formula & symmetry & system & theory & remark & result \\
\hline
cuprite cuprous oxide & - & palladium incorporated on the copper sublattice, best-case growth conditions for incorporation, μ_Pd = -0.4 eV and μ_Cu = 0 eV with the elemental standard states as zero & r2SCAN with HSE06 band edges & not checked against measurements & formation energy with Fermi level at valence band top (charge +1) 0.19 eV; formation energy with Fermi level at valence band top (charge 0) 0.91 eV; formation energy with Fermi level at valence band top (charge -1) 2.34 eV; formation energy with Fermi level in mid gap 0.91 eV \\
InGaZnO$_{4}$ (amorphous, quench rate = 3 K/ps) & - & O atom (bonded to 2 Ga and 1 Zn; 2.81 Å from the defect) at an O vacancy holding two H (charge +2; as one H on metal and a hydroxyl; the missing O was bonded to 1 In, 1 Ga and 2 Zn; nearest metals Ga at 1.9 Å, Zn at 2.1 Å, Zn at 2.5 Å, In at 2.6 Å and Ga at 3.5 Å) & r2SCAN & not checked against measurements; a learned potential made the glass; includes a lasting rearrangement of the glass; without the cell's charged background, about 0.2 eV higher per unit of positive charge; with the core hole its sign may differ & initial-state O 1s binding-energy shift (relative to its element's mean in the defect-free film) 0.28 eV; initial-state O 1s binding-energy shift (relative to the same atom without the defect) 0.11 eV \\
p(2×1)-O/Mo(110) (0.5 ML, threefold hollow) & - & N atom (bonded to 2 H and N, and to Mo of the surface; one of 2 alike) of intact adsorbed N2H4, coverage 0.89 × 10¹⁴ cm⁻² & PBEsol ΔSCF on r2SCAN+rVV10 geometries & - & core-level N 1s binding energy (from the Fermi level, calibrated to one measured line) 401.18 eV \\
4H-silicon carbide & - & carbon antisite on the silicon site next to fluorine incorporated on the carbon sublattice, lowest-energy configuration for each charge state & HSE06 & not checked against measurements & relaxation volume (charge +2, Fermi level at the valence band top) -3.8 Å³; relaxation volume (charge +2, Fermi level at the conduction band bottom) -3.0 Å³; slope of the formation energy with tensile biaxial strain in the (001) plane (charge +2, Fermi level at the valence band top) -6 meV/%; slope of the formation energy with tensile strain under uniaxial stress along [100] (charge +2, Fermi level at the valence band top, minimum over orientations) -57 meV/%; slope of the formation energy with tensile strain under uniaxial stress along [100] (charge +2, Fermi level at the valence band top, maximum over orientations) 106 meV/% \\
bond-breaking step that turns adsorbed HCHO into adsorbed CH$_{2}$ plus oxygen adatom on Al/Sc-terminated Al$_{3}$Sc(111) & - & - & optB88-vdW//rev-vdW-DF2 & the same calculation in rev-vdW-DF2 missed its lab check & activation barrier from the adsorbed reactant 0.62 eV; energy of the transition state relative to the gas-phase reactant -1.62 eV \\
gaseous SiCl3(dmp) & - & name: trichloro(3-dimethylaminopropyl)silane & ωB97M-V//ωB97X-D3(BJ) & - & N 2p share of the orbital emptied by vertical ionization 64 %; H 1s share of the orbital emptied by vertical ionization 19 %; C 2p share of the orbital emptied by vertical ionization 7 %; N 2s share of the orbital emptied by vertical ionization 4 %; root-mean-square radius of the orbital emptied by vertical ionization 1.6 Å \\
adlayer of tmm on Ru(0001) & - & 1.02 nm² cell, tmm: trimethylenemethane & rev-vdW-DF2 & a forced packing, past saturation & mean formation energy per adsorbate (5.9 per nm², against CH4(g) and H2(g)) 4.44 eV \\
Si(100)-(2×1), with one H on each dimer atom & - & one impact of a neutral 25 eV Ar atom, incident along the normal, on a line that passes 0.35 Å from H 1.4 Å above the top and 0.28 Å from Si at the top, slab at 0 K, at the moment of the greatest force on the projectile & r2SCAN & not checked against measurements; one trajectory, not a mean & potential energy (relative to the slab at rest and the projectile far away) 10.71 eV \\
bare TiN (100) substrate & - & O atom (bonded to Ti of the surface) of adsorbed atomic O, coverage 0.86 × 10¹⁴ cm⁻² & RPBE ΔSCF on r2SCAN+rVV10 geometries & not checked against measurements; a bond of the surface opens & core-level O 1s binding-energy shift (relative to O bonded to 2 H in gaseous H2O, after adding the adsorbate-free surface's work function) -8.29 eV \\
gas-phase reaction Ru(dmpd)2 + NH3 → Ru(dmpd)(NH2) + Hdmpd & - & dmpd: 2,4-dimethylpentadienyl & ωB97M-V//PBE0-D3(BJ) & not checked against measurements & reaction enthalpy at 298 K 172.5 kJ/mol; Gibbs energy of reaction at 298 K and 1 bar 146 kJ/mol; Gibbs energy of reaction at 500 K and 1 bar 129 kJ/mol; Gibbs energy of reaction at 700 K and 1 bar 113 kJ/mol \\
OH-terminated amorphous SiO$_{2}$ (4.1 OH nm⁻²) & - & reaction [C4H11O2Si]* + Mo(CO)6 → [C4H11O2Si]Mo(CO)5* + CO at a full inhibitor layer of butyltrihydroxysilane (bound by Si(nBu)(OH)3 + H* → SiC4H11O2* + H2O; 2.8 per nm²), slab cell with a surface area of 1.45 nm² & rev-vdW-DF2//r2SCAN+rVV10 & not checked against measurements; one patch of a glass that a learned potential made; the slab has a lower form & reaction energy (from the separated reactants to the adsorbed products) 0.49 eV \\
copper & Fm$\bar{3}$m & freestanding 3.93-nm-thick (100)-oriented thin film, 22 monolayers & r2SCAN & - & density of states at the Fermi level 0.293 states/(eV atom) \\
bare Mo(110) vs. amorphous Si$_{3}$N$_{4}$ (4.3 nm⁻² NH$_{2}$, 4.3 nm⁻² NH) & - & initial uptake of MoF6 with no inhibitor, precursor supplied at 10 Pa & transition-state theory on rev-vdW-DF2//r2SCAN+rVV10 (no better than guessing on published processes) & this method missed its lab check on sticking probabilities; first steps on ideal surfaces, not a film's selectivity; one patch of a glass that a learned potential made; the slab has a lower form; this approach missed its lab check on selectivity; uptake on Mo(110) may be too high & log10 of the uptake rate on Mo(110) over that on Si3N4 (250 °C) 2.2; log10 of the uptake rate on Mo(110) over that on Si3N4 (400 °C) 2.9; log10 of the uptake rate on Mo(110) over that on Si3N4 (550 °C) 3.3 \\
bcc W(110) under a thin melt-quenched TaN layer & - & layer of 44 atoms per nm², mean of 2 samples, 114 Å² surface cell & PBEsol + Boltzmann transport & the same calculation in r2SCAN missed its lab check; a learned potential made the layer & diffuseness 1 - p of electron scattering (share of drift momentum lost, 0 if specular) 0.686; added resistivity times thickness per surface of a thick film (averaged over current directions) 9.22 μΩ cm nm; added resistivity times thickness per surface of a thick film (current along [001]) 11.10 μΩ cm nm; added resistivity times thickness per surface of a thick film (current along [1-10]) 7.33 μΩ cm nm \\
O vacancy near the interface of SiO$_{2}$ on polar GaN surfaces & - & a-SiO$_{2}$/GaN(0001) Ga-face, interface 1, 5.8 Å into the a-SiO$_{2}$, site bonded to 2 Si & r2SCAN & one site in one model; shallow levels aren't counted & stable charge with the Fermi level at the VBM of GaN 2 e; stable charge with the Fermi level at the CBM of GaN 0.00 e \\
Cu adatom on free-standing 1H-WS$_{2}$ monolayer with a WS_3 vacancy cut from the upper face, one W removed with three of its S neighbours & - & - & HSE06+rVV10 on r2SCAN+rVV10 geometries & not checked against measurements; leaving the opening costs more & barrier to pass through the sheet from where it lands (from above) 0.10 eV; barrier to pass through the sheet from where it lands (from below) 0.00 eV \\
YAl$_{3}$N$_{4}$ & Cm & interstitial sodium, ordered alloy & HSE06 & - & distance from the Na atom to its nearest neighbour, N (charge +1) 2.30 Å \\
amorphous In-Ga-Zn oxide (In:Ga:Zn = 1:3:2) & - & Ga atom (bonded to 4 O at 1.81 to 1.93 Å), defect-free, quenched sample 2 & HSE06 on r2SCAN geometries & such values missed their lab check; a learned potential made the glass & quadrupole coupling C_Q of ⁷¹Ga 19.6 MHz \\
SnF$_{4}$(001) surface & - & ligand transfer F* + SiHCl(CH3)2 → Cl* + SiHF(CH3)2, which hands Cl to a top Sn atom (originally bonded to 6 F), A = 1.65 nm² per surface cell & r2SCAN+rVV10 & - & Bader charge of the reacting Sn atom at the transition state 2.75 e; Bader charge of the reacting F atom at the transition state -0.76 e; Bader charge of the reacting Si atom at the transition state 2.82 e; Bader charge of the reacting Cl atom at the transition state -0.54 e \\
amorphous Al$_{2}$O$_{3}$ with a surface OH density of 7.2 nm⁻² & - & N atom (bonded to 2 C and Mo) of intact adsorbed Mo(NMe2)4, coverage 0.90 × 10¹⁴ cm⁻² & r2SCAN+rVV10 & one small patch, and a learned potential made the glass; the surface is metastable, as it has a lower form; at best metastable, as a reacted form is lower & shortest bond length N-C 1.46 Å; longest bond length N-C 1.47 Å; bond length N-Mo 1.91 Å; height above the adsorbate-free surface's top heavy atom 2.9 Å \\
a-HfO$_{2}$ with 6.7 F/nm² & - & top Hf atom (originally bonded to 5 F and 1 O) carrying 3 Me2amd (the surface has 3 F fewer; Me2amd = N,N'-dimethylacetamidinate), A = 1.19 nm² per surface cell & r2SCAN+rVV10 & a state may be metastable; crowded by its periodic images; one patch of a glass that a learned potential made; the surface is metastable, as it has a lower form & Bader charge of the Hf atom 2.67 e; total Bader charge of the ligands -1.84 e; outward displacement of the Hf atom 0.17 Å; length of the Hf atom's shortest bond to the surface 1.95 Å; number of the Hf atom's remaining bonds to the surface 3 \\
amorphous In-Ga-Zn oxide (In:Ga:Zn = 5:1:6) & - & O atom (neighbours Zn at 1.98 Å (which has 4 O), In at 2.03 Å (4 O), In at 2.31 Å (7 O), In at 2.35 Å (6 O)), defect-free, quenched sample 2, 1 eV broadening, energy scale calibrated to ZnO's measured peak & LAK with a full core hole on r2SCAN geometries & not checked against measurements; a learned potential made the glass & peak cross-section of the O K-edge absorption (1st of 3 peaks) 0.81 Mb; peak cross-section of the O K-edge absorption (2nd of 3 peaks) 0.67 Mb; peak cross-section of the O K-edge absorption (3rd of 3 peaks) 0.41 Mb \\
gaseous AlCl2(OPh)⁻ & - & doublet, anion of: dichloro(phenoxo)aluminium & ωB97X-D3(BJ) & - & Hirshfeld charge on the Al atom 0.19 e; Hirshfeld charge on each Cl atom -0.35 e; Hirshfeld charge on the phenoxo ligand -0.49 e; Hirshfeld spin population on the Al atom 0.79; Hirshfeld spin population on each Cl atom 0.08; Hirshfeld spin population on the phenoxo ligand 0.05 \\
nickel monosilicide & Pnma & sulfur incorporated on the nickel sublattice & r2SCAN & not checked against measurements & formation energy relative to that of S's most stable site (extreme Ni-rich limit, where a native defect costs no energy) 3.73 eV; formation energy relative to that of S's most stable site (extreme Si-rich limit, where a native defect costs no energy) 0.00 eV; formation energy relative to that of S's most stable site (chemical potentials midway between their two extremes) 1.62 eV \\
the gas-phase reaction W(PF3)4 → W(PF3)3 + PF3 & - & - & ωB97M(2)//PBE0-D3(BJ) & this method missed its lab check & bond dissociation enthalpy at 298 K 176.6 kJ/mol \\
near-interface O vacancy in HfO$_{2}$/Si(001) & - & depth 3.2 Å in a-HfO$_{2}$ from interface 2, the lower face of Si(001), with 3 Hf nearest neighbours & HSE06 & one site in one model; not converged with the cell's size; a lower structure may be missing; this method missed its lab check & transition level above valence band of Si (+2/+1) 0.31 eV; transition level below conduction band of Si (+2/+1) 0.82 eV; transition level above valence band of amorphous HfO2 (+2/+1) 3.07 eV; transition level below conduction band of amorphous HfO2 (+2/+1) 2.48 eV \\
ZrO2 & P42/nmc & Mo on Zr's site & r2SCAN with HSE06 band edges & less sure for a partly filled d or f shell; the host's gap may be too narrow & transition level above valence band (+2/+1) 2.88 eV; transition level below conduction band (+2/+1) 2.82 eV; transition level above valence band (+1/0) 3.15 eV; transition level below conduction band (+1/0) 2.56 eV \\
Pca2₁ ZrO$_{2}$ with 12.5% B on cation sites, compensated by vacancies on 3.12% of O sites & - & no applied stress, one SQS realization with cell contents Zr$_{28}$B$_{4}$O$_{62}$ & HSE06 on r2SCAN+rVV10 geometries & not checked against measurements; the polar phase is strongly distorted & calculated band gap (counting any defect levels) 5.2 eV \\
β-gallium oxide & C2/m & aluminum incorporated on the gallium sublattice next to fluorine incorporated on the oxygen sublattice, defect charge +1, 6-fold Ga site (Ga–O 1.94–2.07 Å) and 3-fold O site (O–Ga 1.84–1.94 Å) & r2SCAN & such values missed their lab check & initial-state O 1s binding-energy shift from the perfect crystal (one atom 3.2 Å from the defect's centre, the lower in value of 2 sorts there) 0.27 eV; initial-state O 1s binding-energy shift from the perfect crystal (one atom 3.2 Å from the defect's centre, the higher in value of 2 sorts there) 0.47 eV; initial-state O 1s binding-energy shift from the perfect crystal (one atom 3.8 Å from the defect's centre) 0.55 eV; initial-state O 1s binding-energy shift from the perfect crystal (one atom 4.0 Å from the defect's centre) 0.47 eV \\
amorphous Si3N4 with 4.3 NH2 and 4.3 NH per nm² & - & MoCl5 adsorbed on a full inhibitor layer of benzotriazole (bound by benzotriazole + NH2* → C6H4N3* + NH3; 3.4 per nm²), less one molecule per cell,, 1.16 nm² cell & transition-state theory on rev-vdW-DF2//r2SCAN+rVV10 & not checked against measurements; one patch of a glass that a learned potential made; the slab has a lower form; with estimated vibrations & Arrhenius activation energy of molecular desorption (400 °C) 1.02 eV; log10 of the rate constant of molecular desorption in s⁻¹ (250 °C) 9.2; log10 of the rate constant of molecular desorption in s⁻¹ (400 °C) 11.4; log10 of the rate constant of molecular desorption in s⁻¹ (550 °C) 12.8 \\
the reaction Al(CH3)2F* → Al(CH3)2* + F* on Al-terminated Al3Ta(110) & - & - & harmonic transition-state theory on r2SCAN+rVV10//rev-vdW-DF2 & the same calculation in rev-vdW-DF2 missed its lab check on barriers & log10 of the forward rate constant in s⁻¹ (200 °C) 5.6; log10 of the forward rate constant in s⁻¹ (300 °C) 7.0; log10 of the forward rate constant in s⁻¹ (400 °C) 8.0; log10 of the backward rate constant in s⁻¹ (300 °C, per site at unit coverages) 12.9; log10 of the reaction probability per collision from the gas (300 °C) 0.0 \\
the second transition state in the aqueous cleavage of the Si-O bond of SiH2(SiH3)-OH (a cluster model of silicon) by HF2⁻ & - & 3 further explicit waters, etchant at 1 mol/L, associative path; at this point: Si-O breaks and 2 H transfers & B3LYP-D4/C-PCM & - & Si-O distance (bond to the leaving group) 1.955 Å; magnitude of the imaginary frequency 571 cm-1 \\